Relaxed structures from a DFT study of the reaction ZnEt2 → ZnEt* + Et* (dissociative adsorption) on bare GaN(10-10)

They can include metastable forms, forms that only their symmetry keeps from distorting, and reference structures, such as a clean host or a free molecule. Many lattices were held, and may come from another functional. Learned potentials proposed many of the starting structures, and made any amorphous part.

A slab (4 C, 48 Ga, 10 H, 48 N and 1 Zn atoms), relaxed in r2SCAN+rVV10 with the first 48 atoms held:
111
Lattice="10.8451 0 0 -4.9375 9.0948 0 0 0 27.5" pbc="T T F"
N 8.517 0.959 6
N 0.464 2.475 6
N 3.256 3.991 6
N 6.048 5.507 6
N -2.005 7.022 6
N 0.787 8.538 6
Ga 1.319 0.9 6.248
Ga 4.111 2.416 6.248
Ga 6.903 3.932 6.249
Ga -1.15 5.448 6.248
Ga 1.642 6.963 6.248
Ga 4.434 8.479 6.248
Ga 6.825 0.746 6.797
Ga -1.228 2.262 6.797
Ga 1.564 3.777 6.797
Ga 4.356 5.293 6.797
Ga -3.697 6.809 6.797
Ga -0.904 8.325 6.797
N 3.105 0.939 6.881
N 5.897 2.455 6.882
N -2.155 3.97 6.882
N 0.637 5.486 6.881
N 3.429 7.002 6.881
N -4.624 8.518 6.881
N 7.118 0.207 8.729
N -0.935 1.723 8.729
N 1.857 3.238 8.729
N 4.649 4.754 8.729
N -3.404 6.27 8.729
N -0.612 7.786 8.729
Ga -0.011 0.02 8.779
Ga 2.781 1.536 8.779
Ga 5.574 3.052 8.779
Ga -2.48 4.567 8.779
Ga 0.313 6.083 8.779
Ga 3.105 7.599 8.779
N 1.699 0.199 9.649
Ga 8.215 1.515 9.622
N 4.491 1.715 9.649
Ga 0.163 3.03 9.622
N 7.283 3.232 9.65
Ga 2.955 4.546 9.622
N -0.77 4.747 9.649
Ga 5.747 6.062 9.622
N 2.023 6.262 9.649
Ga -2.306 7.577 9.622
N 4.815 7.778 9.649
Ga 0.486 9.093 9.622
Ga 1.397 0.752 11.509
N 8.509 0.96 11.484
Ga 4.187 2.276 11.497
N 0.463 2.469 11.484
Ga 6.986 3.785 11.509
N 3.255 3.99 11.482
Ga -1.078 5.309 11.513
N 6.053 5.503 11.483
Ga 1.718 6.824 11.509
N -2 7.03 11.486
Ga 4.511 8.345 11.512
N 0.789 8.534 11.473
Ga 1.539 3.816 12.345
Ga 4.338 5.335 12.344
Ga 6.797 0.752 12.388
N 3.103 0.963 12.399
Ga 9.595 2.288 12.359
N 5.878 2.471 12.395
N 8.672 3.996 12.417
N 0.618 5.516 12.407
Ga -3.708 6.843 12.356
N 3.415 7.033 12.405
Ga -0.892 8.352 12.39
N -4.636 8.547 12.419
N 7.101 0.196 14.241
N 1.873 3.205 14.244
N 4.668 4.722 14.241
Ga 2.793 1.484 14.274
N 9.919 1.702 14.262
Ga 5.615 3.015 14.271
Ga 0.31 6.075 14.338
N 7.45 6.249 14.256
Ga 3.111 7.599 14.331
N -0.593 7.793 14.255
Ga 8.373 4.536 14.353
Ga -4.929 9.092 14.356
Ga 2.87 4.704 14.848
Ga 8.121 1.641 14.896
Ga 0.081 3.184 14.885
Ga 5.66 6.214 14.881
Ga -2.37 7.724 14.883
N 4.496 1.712 15.136
N 2.021 6.27 15.122
N 1.711 0.216 15.166
N 7.263 3.232 15.164
N -0.776 4.758 15.153
N 4.807 7.788 15.155
Ga 0.498 9.072 15.282
Zn 4.217 2.228 16.899
H 3.045 8.917 17.075
C 0.883 8.666 17.186
H 0.951 7.58 17.298
H 7.114 1.321 17.497
C 7.128 0.229 17.635
H 0.051 8.994 17.828
H 3.627 3.924 18.629
H 7.348 0.056 18.694
C 3.863 2.854 18.674
H 2.947 2.356 19.012
H 5.931 3.104 19.347
H 5.241 1.535 19.745
C 5.01 2.6 19.657
H 4.76 2.964 20.659

A slab (4 C, 48 Ga, 10 H, 48 N and 1 Zn atoms), relaxed in r2SCAN+rVV10 with the first 48 atoms held:
111
Lattice="10.8451 0 0 -4.9375 9.0948 0 0 0 27.5" pbc="T T F"
N 8.517 0.959 6
N 0.464 2.475 6
N 3.256 3.991 6
N 6.048 5.507 6
N -2.005 7.022 6
N 0.787 8.538 6
Ga 1.319 0.9 6.248
Ga 4.111 2.416 6.248
Ga 6.903 3.932 6.249
Ga -1.15 5.448 6.248
Ga 1.642 6.963 6.248
Ga 4.434 8.479 6.248
Ga 6.825 0.746 6.797
Ga -1.228 2.262 6.797
Ga 1.564 3.777 6.797
Ga 4.356 5.293 6.797
Ga -3.697 6.809 6.797
Ga -0.904 8.325 6.797
N 3.105 0.939 6.881
N 5.897 2.455 6.882
N -2.155 3.97 6.882
N 0.637 5.486 6.881
N 3.429 7.002 6.881
N -4.624 8.518 6.881
N 7.118 0.207 8.729
N -0.935 1.723 8.729
N 1.857 3.238 8.729
N 4.649 4.754 8.729
N -3.404 6.27 8.729
N -0.612 7.786 8.729
Ga -0.011 0.02 8.779
Ga 2.781 1.536 8.779
Ga 5.574 3.052 8.779
Ga -2.48 4.567 8.779
Ga 0.313 6.083 8.779
Ga 3.105 7.599 8.779
N 1.699 0.199 9.649
Ga 8.215 1.515 9.622
N 4.491 1.715 9.649
Ga 0.163 3.03 9.622
N 7.283 3.232 9.65
Ga 2.955 4.546 9.622
N -0.77 4.747 9.649
Ga 5.747 6.062 9.622
N 2.023 6.262 9.649
Ga -2.306 7.577 9.622
N 4.815 7.778 9.649
Ga 0.486 9.093 9.622
Ga 1.399 0.762 11.514
N 8.519 0.958 11.48
Ga 4.185 2.278 11.504
N 0.47 2.478 11.484
Ga 6.976 3.79 11.514
N 3.257 3.989 11.476
Ga -1.073 5.301 11.513
N 6.043 5.503 11.483
Ga 1.72 6.82 11.509
N -2.004 7.021 11.48
Ga 4.516 8.335 11.513
N 0.789 8.537 11.478
Ga 7.13 6.838 12.35
Ga 6.809 0.772 12.353
N 3.102 0.968 12.418
Ga -1.241 2.293 12.351
N 5.875 2.474 12.417
Ga 1.558 3.817 12.37
N 8.67 3.994 12.415
Ga 4.327 5.32 12.368
N 0.621 5.513 12.402
N 3.415 7.03 12.402
Ga -0.916 8.354 12.354
N -4.633 8.547 12.415
N 7.135 0.189 14.234
N 1.884 3.229 14.245
N 4.643 4.727 14.242
N -3.392 6.247 14.249
N -0.605 7.762 14.235
Ga 2.797 1.513 14.323
N -0.921 1.7 14.25
Ga 5.584 3.026 14.32
Ga 8.379 4.538 14.348
Ga 0.341 6.051 14.329
Ga 3.117 7.558 14.328
Ga -4.931 9.087 14.35
Ga 8.136 1.666 14.878
Ga 0.093 3.182 14.873
Ga 5.658 6.203 14.871
Ga -2.39 7.727 14.878
Ga 5.382 0.076 14.957
Ga 2.879 4.688 15.066
N -0.771 4.753 15.148
N 4.81 7.783 15.149
N 1.705 0.217 15.166
N 4.504 1.695 15.21
N 7.265 3.237 15.165
N 2.004 6.298 15.156
H 2.544 3.394 16.664
H 4.168 4.289 16.655
H 0.038 8.04 16.88
H 1.642 8.876 16.857
Zn 4.362 2.018 17.298
C 3.398 3.772 17.256
C 0.809 8.537 17.501
H 1.254 7.698 18.048
H 2.432 5.532 18.135
C 5.171 0.569 18.345
C 2.943 4.614 18.438
H 4.419 0.162 19.031
H 5.959 0.985 18.983
H 2.259 4.043 19.072
H 3.799 4.895 19.056

A slab (4 C, 48 Ga, 10 H, 48 N and 1 Zn atoms), relaxed in r2SCAN+rVV10 with the first 48 atoms held:
111
Lattice="10.8451 0 0 -4.9375 9.0948 0 0 0 27.5" pbc="T T F"
N 8.517 0.959 6
N 0.464 2.475 6
N 3.256 3.991 6
N 6.048 5.507 6
N -2.005 7.022 6
N 0.787 8.538 6
Ga 1.319 0.9 6.248
Ga 4.111 2.416 6.248
Ga 6.903 3.932 6.249
Ga -1.15 5.448 6.248
Ga 1.642 6.963 6.248
Ga 4.434 8.479 6.248
Ga 6.825 0.746 6.797
Ga -1.228 2.262 6.797
Ga 1.564 3.777 6.797
Ga 4.356 5.293 6.797
Ga -3.697 6.809 6.797
Ga -0.904 8.325 6.797
N 3.105 0.939 6.881
N 5.897 2.455 6.882
N -2.155 3.97 6.882
N 0.637 5.486 6.881
N 3.429 7.002 6.881
N -4.624 8.518 6.881
N 7.118 0.207 8.729
N -0.935 1.723 8.729
N 1.857 3.238 8.729
N 4.649 4.754 8.729
N -3.404 6.27 8.729
N -0.612 7.786 8.729
Ga -0.011 0.02 8.779
Ga 2.781 1.536 8.779
Ga 5.574 3.052 8.779
Ga -2.48 4.567 8.779
Ga 0.313 6.083 8.779
Ga 3.105 7.599 8.779
N 1.699 0.199 9.649
Ga 8.215 1.515 9.622
N 4.491 1.715 9.649
Ga 0.163 3.03 9.622
N 7.283 3.232 9.65
Ga 2.955 4.546 9.622
N -0.77 4.747 9.649
Ga 5.747 6.062 9.622
N 2.023 6.262 9.649
Ga -2.306 7.577 9.622
N 4.815 7.778 9.649
Ga 0.486 9.093 9.622
Ga 1.398 0.753 11.511
N 8.51 0.96 11.483
Ga 4.184 2.275 11.495
N 0.464 2.47 11.485
Ga 6.988 3.789 11.504
N 3.255 3.991 11.482
Ga -1.077 5.311 11.514
N 6.053 5.505 11.483
Ga 1.716 6.825 11.51
N -1.999 7.032 11.488
Ga 4.512 8.345 11.512
N 0.787 8.534 11.473
Ga 1.539 3.818 12.348
Ga 4.335 5.338 12.342
Ga 6.799 0.749 12.386
N 3.102 0.967 12.405
Ga 9.594 2.289 12.359
N 5.881 2.469 12.382
N 8.672 3.997 12.418
N 0.617 5.517 12.41
Ga -3.708 6.844 12.357
N 3.414 7.036 12.406
Ga -0.893 8.356 12.394
N -4.637 8.548 12.419
N 7.098 0.197 14.243
Ga 5.617 3.018 14.243
N 1.871 3.209 14.246
N 4.665 4.724 14.238
Ga 2.792 1.489 14.286
N 9.917 1.703 14.263
Ga 0.309 6.08 14.342
N 7.45 6.251 14.257
Ga 3.109 7.601 14.334
N -0.593 7.799 14.26
Ga 8.372 4.538 14.354
Ga -4.931 9.092 14.356
Ga 8.119 1.643 14.894
Ga 0.079 3.187 14.885
Ga 2.867 4.708 14.853
Ga 5.66 6.213 14.881
Ga -2.371 7.728 14.885
N 4.5 1.724 15.131
N 2.019 6.274 15.127
N 1.708 0.217 15.166
N 7.256 3.234 15.16
N -0.778 4.761 15.156
N 4.806 7.787 15.156
Ga 0.492 9.085 15.291
Zn 4.378 2.426 16.847
H 3.047 8.871 17.09
C 0.876 8.685 17.194
H 0.912 7.599 17.322
H 7.159 1.303 17.489
C 7.139 0.212 17.64
H 0.052 9.05 17.826
C 4.261 3.317 18.539
H 4.855 4.236 18.455
H 7.348 0.047 18.703
H 3.226 3.638 18.701
H 5.797 2.163 19.586
C 4.755 2.469 19.714
H 4.163 1.557 19.836
H 4.693 3.025 20.656

A slab (4 C, 48 Ga, 10 H, 48 N and 1 Zn atoms), relaxed in r2SCAN+rVV10 with the first 48 atoms held:
111
Lattice="10.8451 0 0 -4.9375 9.0948 0 0 0 27.5" pbc="T T F"
N 8.517 0.959 6
N 0.464 2.475 6
N 3.256 3.991 6
N 6.048 5.507 6
N -2.005 7.022 6
N 0.787 8.538 6
Ga 1.319 0.9 6.248
Ga 4.111 2.416 6.248
Ga 6.903 3.932 6.249
Ga -1.15 5.448 6.248
Ga 1.642 6.963 6.248
Ga 4.434 8.479 6.248
Ga 6.825 0.746 6.797
Ga -1.228 2.262 6.797
Ga 1.564 3.777 6.797
Ga 4.356 5.293 6.797
Ga -3.697 6.809 6.797
Ga -0.904 8.325 6.797
N 3.105 0.939 6.881
N 5.897 2.455 6.882
N -2.155 3.97 6.882
N 0.637 5.486 6.881
N 3.429 7.002 6.881
N -4.624 8.518 6.881
N 7.118 0.207 8.729
N -0.935 1.723 8.729
N 1.857 3.238 8.729
N 4.649 4.754 8.729
N -3.404 6.27 8.729
N -0.612 7.786 8.729
Ga -0.011 0.02 8.779
Ga 2.781 1.536 8.779
Ga 5.574 3.052 8.779
Ga -2.48 4.567 8.779
Ga 0.313 6.083 8.779
Ga 3.105 7.599 8.779
N 1.699 0.199 9.649
Ga 8.215 1.515 9.622
N 4.491 1.715 9.649
Ga 0.163 3.03 9.622
N 7.283 3.232 9.65
Ga 2.955 4.546 9.622
N -0.77 4.747 9.649
Ga 5.747 6.062 9.622
N 2.023 6.262 9.649
Ga -2.306 7.577 9.622
N 4.815 7.778 9.649
Ga 0.486 9.093 9.622
Ga 1.399 0.752 11.513
N 8.51 0.959 11.485
Ga 4.181 2.275 11.492
N 0.464 2.47 11.484
Ga 6.989 3.792 11.501
N 3.255 3.993 11.482
Ga -1.079 5.312 11.515
N 6.053 5.506 11.484
Ga 1.715 6.823 11.51
N -2.002 7.032 11.487
Ga 4.512 8.343 11.513
N 0.786 8.533 11.472
Ga 1.539 3.815 12.346
Ga 4.336 5.34 12.344
Ga 6.799 0.742 12.384
N 3.102 0.969 12.407
Ga 9.595 2.291 12.356
N 5.885 2.465 12.37
N 8.67 3.998 12.423
N 0.617 5.515 12.41
Ga -3.708 6.843 12.364
N 3.411 7.037 12.406
Ga -0.896 8.356 12.394
N -4.637 8.546 12.416
Ga 5.618 3.013 14.217
N 1.871 3.207 14.245
N 4.668 4.722 14.236
N 7.095 0.196 14.254
Ga 2.791 1.487 14.295
N -0.927 1.706 14.257
Ga 0.308 6.082 14.339
N 7.448 6.251 14.27
Ga 3.111 7.599 14.339
N -0.594 7.8 14.25
Ga 8.371 4.541 14.361
Ga -4.93 9.09 14.351
Ga 2.868 4.705 14.846
Ga 8.123 1.646 14.88
Ga 0.08 3.186 14.883
Ga 5.657 6.21 14.903
Ga -2.365 7.727 14.9
N 4.503 1.725 15.134
N 2.018 6.269 15.128
N 1.703 0.217 15.163
N 7.249 3.227 15.163
N -0.777 4.759 15.16
N 4.804 7.793 15.154
Ga 0.489 9.085 15.296
Zn 4.535 2.583 16.783
H -0.718 6.834 17.088
C 0.627 8.545 17.197
H 6.221 4.971 17.296
H 4.59 5.71 17.294
H 1.517 7.922 17.326
H -1.54 8.365 17.485
C -0.622 7.779 17.64
H 5.707 0.34 17.831
C 5.298 5.11 17.88
C 4.692 3.761 18.289
H 5.565 5.724 18.747
H -0.601 7.511 18.703
H 3.725 3.907 18.781
H 5.34 3.258 19.015

A slab (4 C, 48 Ga, 10 H, 48 N and 1 Zn atoms), relaxed in r2SCAN+rVV10 with the first 48 atoms held:
111
Lattice="10.8451 0 0 -4.9375 9.0948 0 0 0 27.5" pbc="T T F"
N 8.517 0.959 6
N 0.464 2.475 6
N 3.256 3.991 6
N 6.048 5.507 6
N -2.005 7.022 6
N 0.787 8.538 6
Ga 1.319 0.9 6.248
Ga 4.111 2.416 6.248
Ga 6.903 3.932 6.249
Ga -1.15 5.448 6.248
Ga 1.642 6.963 6.248
Ga 4.434 8.479 6.248
Ga 6.825 0.746 6.797
Ga -1.228 2.262 6.797
Ga 1.564 3.777 6.797
Ga 4.356 5.293 6.797
Ga -3.697 6.809 6.797
Ga -0.904 8.325 6.797
N 3.105 0.939 6.881
N 5.897 2.455 6.882
N -2.155 3.97 6.882
N 0.637 5.486 6.881
N 3.429 7.002 6.881
N -4.624 8.518 6.881
N 7.118 0.207 8.729
N -0.935 1.723 8.729
N 1.857 3.238 8.729
N 4.649 4.754 8.729
N -3.404 6.27 8.729
N -0.612 7.786 8.729
Ga -0.011 0.02 8.779
Ga 2.781 1.536 8.779
Ga 5.574 3.052 8.779
Ga -2.48 4.567 8.779
Ga 0.313 6.083 8.779
Ga 3.105 7.599 8.779
N 1.699 0.199 9.649
Ga 8.215 1.515 9.622
N 4.491 1.715 9.649
Ga 0.163 3.03 9.622
N 7.283 3.232 9.65
Ga 2.955 4.546 9.622
N -0.77 4.747 9.649
Ga 5.747 6.062 9.622
N 2.023 6.262 9.649
Ga -2.306 7.577 9.622
N 4.815 7.778 9.649
Ga 0.486 9.093 9.622
Ga 1.39 0.75 11.5
N 8.508 0.961 11.489
Ga 4.192 2.281 11.492
N 0.463 2.47 11.482
Ga 6.984 3.784 11.514
N 3.257 3.994 11.482
Ga -1.079 5.309 11.512
N 6.054 5.505 11.485
Ga 1.721 6.826 11.51
N -2.001 7.028 11.483
Ga 4.51 8.344 11.516
N 0.795 8.537 11.472
Ga 1.538 3.82 12.342
Ga 4.34 5.336 12.349
Ga 6.795 0.754 12.397
N 3.104 0.956 12.366
Ga 9.597 2.291 12.361
N 5.875 2.473 12.409
N 8.673 3.997 12.417
N 0.618 5.518 12.403
Ga -3.706 6.844 12.359
N 3.415 7.035 12.414
Ga -0.888 8.345 12.382
N -4.636 8.548 12.421
Ga 2.788 1.474 14.214
N 1.877 3.205 14.233
N 4.67 4.726 14.247
N -0.589 7.8 14.241
N 7.099 0.199 14.264
N -0.917 1.707 14.263
Ga 5.608 3.015 14.296
Ga 0.31 6.08 14.332
N -3.389 6.256 14.262
Ga 3.112 7.6 14.346
Ga 0.013 0 14.358
Ga -2.466 4.541 14.353
Ga 2.869 4.704 14.846
Ga 8.13 1.651 14.887
Ga 0.092 3.186 14.9
Ga 5.665 6.217 14.884
Ga -2.356 7.729 14.892
N 4.476 1.708 15.131
N 2.017 6.268 15.129
N 1.721 0.228 15.161
N 7.27 3.234 15.163
N -0.772 4.762 15.152
N 4.811 7.793 15.161
Ga 0.492 9.084 15.296
Zn 3.746 2.157 16.779
H -0.695 6.804 17.094
C 0.616 8.545 17.199
H 0.821 2.122 17.321
H 1.14 3.882 17.312
H 1.517 7.939 17.334
H -1.55 8.315 17.491
C -0.615 7.752 17.643
H 5.679 0.347 17.824
C 1.238 2.96 17.9
C 2.697 2.69 18.294
H -0.589 7.491 18.708
H 0.591 3.09 18.774
H 3.131 3.568 18.782
H 2.75 1.869 19.018

A slab (4 C, 48 Ga, 10 H, 48 N and 1 Zn atoms), relaxed in r2SCAN+rVV10 with the first 48 atoms held:
111
Lattice="10.8451 0 0 -4.9375 9.0948 0 0 0 27.5" pbc="T T F"
N 8.517 0.959 6
N 0.464 2.475 6
N 3.256 3.991 6
N 6.048 5.507 6
N -2.005 7.022 6
N 0.787 8.538 6
Ga 1.319 0.9 6.248
Ga 4.111 2.416 6.248
Ga 6.903 3.932 6.249
Ga -1.15 5.448 6.248
Ga 1.642 6.963 6.248
Ga 4.434 8.479 6.248
Ga 6.825 0.746 6.797
Ga -1.228 2.262 6.797
Ga 1.564 3.777 6.797
Ga 4.356 5.293 6.797
Ga -3.697 6.809 6.797
Ga -0.904 8.325 6.797
N 3.105 0.939 6.881
N 5.897 2.455 6.882
N -2.155 3.97 6.882
N 0.637 5.486 6.881
N 3.429 7.002 6.881
N -4.624 8.518 6.881
N 7.118 0.207 8.729
N -0.935 1.723 8.729
N 1.857 3.238 8.729
N 4.649 4.754 8.729
N -3.404 6.27 8.729
N -0.612 7.786 8.729
Ga -0.011 0.02 8.779
Ga 2.781 1.536 8.779
Ga 5.574 3.052 8.779
Ga -2.48 4.567 8.779
Ga 0.313 6.083 8.779
Ga 3.105 7.599 8.779
N 1.699 0.199 9.649
Ga 8.215 1.515 9.622
N 4.491 1.715 9.649
Ga 0.163 3.03 9.622
N 7.283 3.232 9.65
Ga 2.955 4.546 9.622
N -0.77 4.747 9.649
Ga 5.747 6.062 9.622
N 2.023 6.262 9.649
Ga -2.306 7.577 9.622
N 4.815 7.778 9.649
Ga 0.486 9.093 9.622
Ga 1.391 0.751 11.502
N 8.508 0.961 11.487
Ga 4.191 2.279 11.493
N 0.463 2.47 11.483
Ga 6.985 3.784 11.512
N 3.255 3.992 11.482
Ga -1.078 5.309 11.513
N 6.054 5.504 11.483
Ga 1.72 6.825 11.51
N -2 7.029 11.484
Ga 4.51 8.345 11.515
N 0.793 8.536 11.473
Ga 1.536 3.818 12.343
Ga 4.339 5.335 12.345
Ga 6.796 0.754 12.395
N 3.103 0.957 12.376
Ga 9.596 2.289 12.364
N 5.876 2.472 12.404
N 8.673 3.996 12.417
N 0.617 5.518 12.406
Ga -3.708 6.844 12.356
N 3.416 7.034 12.409
Ga -0.888 8.347 12.385
N -4.636 8.549 12.422
Ga 2.79 1.478 14.23
N 1.875 3.204 14.235
N 4.669 4.723 14.242
N 7.098 0.198 14.253
N -0.921 1.705 14.268
Ga 5.613 3.014 14.288
Ga 0.31 6.078 14.337
N -3.393 6.252 14.257
Ga 3.11 7.601 14.338
N -0.591 7.797 14.252
Ga 0.01 -0.001 14.362
Ga 8.378 4.538 14.352
Ga 2.87 4.704 14.843
Ga 8.125 1.644 14.899
Ga 0.087 3.187 14.897
Ga 5.661 6.214 14.879
Ga -2.365 7.726 14.881
N 4.484 1.71 15.132
N 2.021 6.269 15.126
N 1.72 0.224 15.166
N 7.269 3.235 15.162
N -0.775 4.763 15.154
N 4.809 7.79 15.158
Ga 0.491 9.081 15.297
Zn 3.833 2.217 16.796
H 3.004 8.813 17.135
C 0.831 8.651 17.201
H 1.296 4.032 17.332
H 0.843 7.564 17.322
H 0.918 2.293 17.448
H 7.124 1.247 17.541
C 7.093 0.156 17.678
H 0.001 9.027 17.819
C 1.389 3.142 17.966
C 2.851 2.84 18.322
H 2.341 9.066 18.743
H 3.331 3.721 18.76
H 0.783 3.34 18.857
H 2.904 2.047 19.078

A slab (4 C, 48 Ga, 10 H, 48 N and 1 Zn atoms), relaxed in r2SCAN+rVV10 with the first 48 atoms held:
111
Lattice="10.8451 0 0 -4.9375 9.0948 0 0 0 27.5" pbc="T T F"
N 8.517 0.959 6
N 0.464 2.475 6
N 3.256 3.991 6
N 6.048 5.507 6
N -2.005 7.022 6
N 0.787 8.538 6
Ga 1.319 0.9 6.248
Ga 4.111 2.416 6.248
Ga 6.903 3.932 6.249
Ga -1.15 5.448 6.248
Ga 1.642 6.963 6.248
Ga 4.434 8.479 6.248
Ga 6.825 0.746 6.797
Ga -1.228 2.262 6.797
Ga 1.564 3.777 6.797
Ga 4.356 5.293 6.797
Ga -3.697 6.809 6.797
Ga -0.904 8.325 6.797
N 3.105 0.939 6.881
N 5.897 2.455 6.882
N -2.155 3.97 6.882
N 0.637 5.486 6.881
N 3.429 7.002 6.881
N -4.624 8.518 6.881
N 7.118 0.207 8.729
N -0.935 1.723 8.729
N 1.857 3.238 8.729
N 4.649 4.754 8.729
N -3.404 6.27 8.729
N -0.612 7.786 8.729
Ga -0.011 0.02 8.779
Ga 2.781 1.536 8.779
Ga 5.574 3.052 8.779
Ga -2.48 4.567 8.779
Ga 0.313 6.083 8.779
Ga 3.105 7.599 8.779
N 1.699 0.199 9.649
Ga 8.215 1.515 9.622
N 4.491 1.715 9.649
Ga 0.163 3.03 9.622
N 7.283 3.232 9.65
Ga 2.955 4.546 9.622
N -0.77 4.747 9.649
Ga 5.747 6.062 9.622
N 2.023 6.262 9.649
Ga -2.306 7.577 9.622
N 4.815 7.778 9.649
Ga 0.486 9.093 9.622
Ga 1.397 0.752 11.509
N 8.509 0.96 11.484
Ga 4.185 2.276 11.495
N 0.464 2.47 11.484
Ga 6.988 3.787 11.506
N 3.254 3.991 11.482
Ga -1.078 5.311 11.514
N 6.053 5.505 11.483
Ga 1.716 6.824 11.51
N -1.999 7.032 11.487
Ga 4.512 8.345 11.513
N 0.788 8.534 11.473
Ga 1.538 3.817 12.347
Ga 4.337 5.337 12.343
Ga 6.798 0.75 12.387
N 3.102 0.966 12.399
Ga 9.594 2.289 12.359
N 5.881 2.47 12.386
N 8.673 3.997 12.417
N 0.617 5.517 12.41
Ga -3.707 6.844 12.356
N 3.414 7.035 12.405
Ga -0.893 8.356 12.394
N -4.636 8.548 12.419
N 7.098 0.197 14.244
N 1.872 3.207 14.245
N 4.667 4.723 14.239
Ga 2.792 1.486 14.277
N 9.919 1.702 14.262
Ga 5.617 3.018 14.252
Ga 0.311 6.078 14.341
N -3.393 6.25 14.257
Ga 3.109 7.599 14.333
N -0.591 7.797 14.26
Ga 8.374 4.537 14.354
Ga -4.929 9.092 14.357
Ga 8.121 1.642 14.893
Ga 0.079 3.185 14.884
Ga 2.869 4.706 14.851
Ga 5.661 6.214 14.878
Ga -2.369 7.726 14.885
N 4.497 1.72 15.127
N 2.02 6.272 15.128
N 1.71 0.216 15.165
N 7.26 3.233 15.161
N -0.776 4.759 15.156
N 4.806 7.788 15.154
Ga 0.494 9.083 15.292
Zn 4.274 2.373 16.85
H 3.04 8.826 17.096
C 0.866 8.685 17.2
H 0.876 7.599 17.335
H 7.182 1.275 17.494
C 7.142 0.185 17.646
H 0.049 9.07 17.829
H 3.608 4.192 18.421
C 4.043 3.195 18.565
H 7.346 0.018 18.71
H 6.115 3.86 18.812
H 3.294 2.616 19.118
C 5.353 3.291 19.353
H 5.776 2.303 19.557
H 5.199 3.785 20.318

A slab (4 C, 48 Ga, 10 H, 48 N and 1 Zn atoms), relaxed in r2SCAN+rVV10 with the first 48 atoms held:
111
Lattice="10.8451 0 0 -4.9375 9.0948 0 0 0 27.5" pbc="T T F"
N 8.517 0.959 6
N 0.464 2.475 6
N 3.256 3.991 6
N 6.048 5.507 6
N -2.005 7.022 6
N 0.787 8.538 6
Ga 1.319 0.9 6.248
Ga 4.111 2.416 6.248
Ga 6.903 3.932 6.249
Ga -1.15 5.448 6.248
Ga 1.642 6.964 6.248
Ga 4.434 8.479 6.248
Ga 6.825 0.746 6.797
Ga -1.228 2.262 6.797
Ga 1.564 3.777 6.797
Ga 4.356 5.293 6.797
Ga -3.697 6.809 6.797
Ga -0.904 8.325 6.797
N 3.105 0.939 6.881
N 5.898 2.455 6.882
N -2.156 3.97 6.882
N 0.637 5.486 6.881
N 3.429 7.002 6.882
N -4.624 8.518 6.882
N 7.118 0.207 8.729
N -0.935 1.723 8.729
N 1.857 3.238 8.729
N 4.649 4.754 8.729
N -3.404 6.27 8.729
N -0.612 7.786 8.729
Ga -0.011 0.02 8.779
Ga 2.781 1.536 8.779
Ga 5.574 3.052 8.779
Ga -2.48 4.567 8.779
Ga 0.313 6.083 8.779
Ga 3.105 7.599 8.779
N 1.699 0.199 9.649
Ga 8.215 1.515 9.622
N 4.491 1.715 9.649
Ga 0.162 3.03 9.622
N 7.283 3.232 9.65
Ga 2.955 4.546 9.622
N -0.77 4.747 9.649
Ga 5.746 6.062 9.622
N 2.023 6.262 9.649
Ga -2.306 7.578 9.622
N 4.815 7.778 9.649
Ga 0.486 9.093 9.622
Ga 1.398 0.752 11.513
N 8.51 0.959 11.483
Ga 4.182 2.275 11.492
N 0.463 2.47 11.484
Ga 6.99 3.791 11.501
N 3.254 3.992 11.482
Ga -1.079 5.313 11.515
N 6.052 5.505 11.483
Ga 1.715 6.823 11.51
N -2.001 7.033 11.489
Ga 4.512 8.345 11.512
N 0.785 8.532 11.473
Ga 1.537 3.816 12.347
Ga 4.336 5.339 12.342
Ga 6.8 0.745 12.383
N 3.102 0.969 12.408
Ga 9.593 2.289 12.359
N 5.884 2.467 12.371
N 8.671 3.998 12.42
N 0.616 5.516 12.412
Ga -3.71 6.844 12.36
N 3.412 7.036 12.404
Ga -0.895 8.357 12.397
N -4.637 8.548 12.418
N 7.094 0.197 14.242
Ga 5.62 3.014 14.222
N 1.869 3.207 14.246
N 4.667 4.721 14.234
Ga 2.792 1.489 14.293
N 9.914 1.704 14.262
Ga 0.308 6.079 14.345
N 7.445 6.248 14.263
Ga 3.108 7.601 14.332
N -0.595 7.798 14.263
Ga 8.37 4.538 14.357
Ga -4.934 9.091 14.355
Ga 2.868 4.705 14.844
Ga 8.117 1.64 14.893
Ga 0.077 3.185 14.884
Ga 5.655 6.209 14.897
Ga -2.375 7.726 14.886
N 4.503 1.724 15.131
N 2.021 6.271 15.128
N 1.705 0.215 15.164
N 7.25 3.231 15.162
N -0.779 4.759 15.16
N 4.803 7.79 15.154
Ga 0.491 9.084 15.294
Zn 4.488 2.541 16.799
H 3.048 8.826 17.089
C 0.872 8.684 17.197
H 4.377 5.649 17.349
H 0.882 7.598 17.329
H 6.045 5.018 17.403
H 7.191 1.272 17.5
C 7.149 0.18 17.644
H 0.055 9.071 17.824
C 5.096 5.086 17.956
C 4.569 3.693 18.329
H 7.355 0.006 18.706
H 3.588 3.768 18.808
H 5.292 5.7 18.842
H 5.236 3.213 19.053
